We ran DD-PBE0 + transition-state theory with r2SCAN prefactors on H interstitial in amorphous In2O3 (180-atom sample no. 7) (remark: a learned potential made the glass; the activation energy is too high, to judge by measurements) and found that its log₁₀(D / cm² s⁻¹) in charge state +1 at 100 °C is -17.1, its log₁₀(D / cm² s⁻¹) in charge state +1 at 200 °C is -14.0, its log₁₀(D / cm² s⁻¹) in charge state +1 at 300 °C is -11.9 and its log₁₀(D / cm² s⁻¹) in charge state +1 at 400 °C is -10.5.
We ran DD-PBE0 + transition-state theory with r2SCAN prefactors on an O vacancy in amorphous In-Ga-Zn oxide (In:Ga:Zn = 5:1:6) (162-atom sample no. 2) (remark: a learned potential made the glass; not checked against measurements; corrected for the glass's own relaxation) and found that its log₁₀(D / cm² s⁻¹) in charge state +2 at 100 °C is -20.3, its log₁₀(D / cm² s⁻¹) in charge state +2 at 200 °C is -16.0 and its log₁₀(D / cm² s⁻¹) in charge state +2 at 300 °C is -13.2.
When V_O in a-Ga2O3 (180-atom sample no. 2) is calculated with HISS + transition-state theory with r2SCAN prefactors (remark: a learned potential made the glass; not checked against measurements; the highest saddle's energy is only estimated), the base-10 logarithm of the defect diffusivity in cm²/s at 100 °C, Fermi energy at the conduction band edge, with trapping at charge 0 is -45.7.
When interstitial H in non-crystalline In-W oxide of metal ratio In:W = 14:1 (156-atom sample no. 2) is calculated with DD-PBE0 + transition-state theory with r2SCAN prefactors (remark: a learned potential made the glass; the activation energy is too high, to judge by measurements on In-Ga-Zn oxides), the log₁₀(D / cm² s⁻¹) in charge state +1 at 100 °C is -14.8, the log₁₀(D / cm² s⁻¹) in charge state +1 at 200 °C is -11.9, the log₁₀(D / cm² s⁻¹) in charge state +1 at 300 °C is -10.0 and the log₁₀(D / cm² s⁻¹) in charge state +1 at 400 °C is -8.7.
When H interstitial in amorphous In-Ga-Zn-O (In:Ga:Zn = 2:1:1) (171-atom sample no. 4) is calculated with HISS + transition-state theory with r2SCAN prefactors (remark: a learned potential made the glass; the activation energy is too high, to judge by measurements), the log₁₀(D / cm² s⁻¹) in charge state +1 at 100 °C is -18.7, the log₁₀(D / cm² s⁻¹) in charge state +1 at 200 °C is -15.2 and the log₁₀(D / cm² s⁻¹) in charge state +1 at 300 °C is -12.9.
We ran HSE06 + transition-state theory with r2SCAN prefactors on oxygen vacancy in amorphous In–Ga–Zn–O (In:Ga:Zn = 2:3:1) (174-atom sample no. 4) (remark: a learned potential made the glass; not checked against measurements; corrected for the glass's own relaxation) and found that its base-10 logarithm of the defect diffusivity in cm²/s at 100 °C, Fermi energy at the conduction band edge, with trapping at charge 0 is -17.4, its base-10 logarithm of the defect diffusivity in cm²/s at 200 °C, Fermi energy at the conduction band edge, with trapping at charge 0 is -13.9, its base-10 logarithm of the defect diffusivity in cm²/s at 300 °C, Fermi energy at the conduction band edge, with trapping at charge 0 is -11.7 and its base-10 logarithm of the defect diffusivity in cm²/s at 400 °C, Fermi energy at the conduction band edge, with trapping at charge 0 is -10.1.
When interstitial H in non-crystalline In-Mg oxide of metal ratio In:Mg = 5:1 (145-atom sample no. 3) is calculated with DD-PBE0 + transition-state theory with r2SCAN prefactors (remark: a learned potential made the glass; the activation energy is too high, to judge by measurements on In-Ga-Zn oxides), the log₁₀(D / cm² s⁻¹) in charge state +1 at 100 °C is -18.6, the log₁₀(D / cm² s⁻¹) in charge state +1 at 200 °C is -14.9, the log₁₀(D / cm² s⁻¹) in charge state +1 at 300 °C is -12.5 and the log₁₀(D / cm² s⁻¹) in charge state +1 at 400 °C is -10.9.
We ran r2SCAN + transition-state theory on low-density a-InGaZnO4 (4.75 g/cm³) with interstitial H (168-atom sample no. 7) (remark: a learned potential made the glass; the activation energy is too high, to judge by measurements) and found that its log₁₀(D / cm² s⁻¹) in charge state +1 at 100 °C is -18.3, its log₁₀(D / cm² s⁻¹) in charge state +1 at 200 °C is -14.9, its log₁₀(D / cm² s⁻¹) in charge state +1 at 300 °C is -12.6 and its log₁₀(D / cm² s⁻¹) in charge state +1 at 400 °C is -11.1.
When interstitial H in non-crystalline In-Zn oxide of metal ratio In:Zn = 1:3 (153-atom sample no. 3) is calculated with r2SCAN + transition-state theory (remark: a learned potential made the glass; the activation energy is too high, to judge by measurements), the log₁₀(D / cm² s⁻¹) in charge state +1 at 100 °C is -19.9.
When interstitial H in non-crystalline In-Si oxide of metal ratio In:Si = 14:1 (152-atom sample no. 3) is calculated with HSE06 + transition-state theory with r2SCAN prefactors (remark: a learned potential made the glass; the activation energy is too high, to judge by measurements on In-Ga-Zn oxides), the log₁₀(D / cm² s⁻¹) in charge state +1 at 100 °C is -18.4, the log₁₀(D / cm² s⁻¹) in charge state +1 at 200 °C is -14.8, the log₁₀(D / cm² s⁻¹) in charge state +1 at 300 °C is -12.4 and the log₁₀(D / cm² s⁻¹) in charge state +1 at 400 °C is -10.8.